Calculated properties

[SCAN+rVV10] monoclinic Mg₂CdZnTe₄ [C2, no. 5]: electron effective mass = 0.15 electron masses
[HSE06] reidite (zirconium orthosilicate) [I4₁/a, no. 88], at 12 GPa: onset of strong absorption (10 per μm) = 6.449 eV, reflectance at 589 nm = 10.26 %, refractive index at 589 nm = 1.942, extinction coefficient at 589 nm = 0.000, refractive index at 193 nm = 2.424, extinction coefficient at 193 nm = 0.127; vs experiment: ZrSiO4 (zircon) at ambient pressure: refractive index = 1.923 (at 589 nm, 293 K, birefringent crystal)
[r²SCAN] orthorhombic Ga₄GeSb₂Te [Fmm2, no. 42], I-42m order: lattice constant a = 8.555 Å, lattice constant b = 8.571 Å, lattice constant c = 12.10 Å, density = 5.410 g/cm³, mean distance to the nearest neighbour = 2.537 Å
[GFN1-xTB (tight binding)] orthorhombic Ti₅C₂N₃ [Immm, no. 71], +3% biaxial strain in the (001) plane: volume = 9.8 Å³ per atom
[r²SCAN] cubic Y₄Si₃ [I4̄3d, no. 220], at 1.5 GPa: density of states within about 0.4 eV of the Fermi level = 0.390 states/eV per atom
[AM05] orthorhombic Mg₅Ni₆Al [Immm, no. 71] (remark: doubtful: it includes the strain energy of another functional's geometry): formation energy = -0.20 eV per atom
[HSE06] orthorhombic Ba₂SrO₃ [Immm, no. 71], Immm order: volume = 19.8 Å³ per atom
[PBEsol+DMFT] tetragonal Tl₂CuCl₂Br₂ [I4/mmm, no. 139], +2% biaxial strain in the (110) plane: largest lasting moment of a d shell in the paramagnet = 0.017 μB, largest instantaneous moment of a d shell = 0.200 μB, mass enhancement of the quasiparticles = 1.000
[PBEsol] tetragonal FeRh₂Ag [P4/mmm, no. 123] (remark: not the ground state): formation energy = 0.12 eV per atom
[HSE06+D3] triclinic C₂₀H₁₆Br₂ [P1̄, no. 2], at 3 GPa: electron effective mass = 1.30 electron masses
[r2SCAN+rVV10] monoclinic molybdenum ditelluride [C2/m, no. 12]: density of states within about 0.2 eV of the Fermi level = 0.242 states/eV per atom, shear modulus (Hill average) = 19.20 GPa, Young's modulus (Hill average) = 49.37 GPa, Poisson's ratio (Hill average) = 0.286
[PET-OMat-S (machine-learned potential)] SrMgZnSi2 [I-4]: shear modulus (Hill average) = 36.56 GPa, Young's modulus (Hill average) = 89.18 GPa, highest zone-centre vibration of the computed cell = 379.7 cm⁻¹, energy relative to the I-4m2 order = -4.032 meV/atom, Poisson's ratio (Hill average) = 0.220, longitudinal speed of sound in a polycrystal = 5.258 km/s
[rMS-RPBEl] tetragonal Sr₂CoO₃Cl [P4/nmm, no. 129], spins ferromagnetic: magnetic moment = 0.25 μB per atom
[HSE03] monoclinic ordered Ga₂Te₀.₅Se₂.₅ [C2, no. 5], on the lattice of Sc4TeSe5: theoretical band gap = 0.00 eV
[r²SCAN] tetragonal Fe₂AgGa₃ [P4/mmm, no. 123]: density of states within about 0.2 eV of the Fermi level = 0.598 states/eV per atom, spin polarisation near the Fermi level = -51.10 %, largest spin moment on one atom = 2.048 μB
[HSE12s] triclinic K₂H₄CoS₂O₁₀ [P1̄, no. 2]: magnetic moment = 0.16 μB per atom